LaCo3Ga2 (P6/mmm): calculated and measured properties

Lattice constant c
- calculated, DFT-PBE: 3.852 Å
- calculated, DFT-r2SCAN: 4.009 Å
- experiment: 4.176 Å (HoNi2.6Ga2.4 type)

Lattice constant a
- calculated, DFT-r2SCAN: 8.978 Å
- calculated, DFT-PBE: 9.18 Å
- experiment: 8.892 Å (HoNi2.6Ga2.4 type)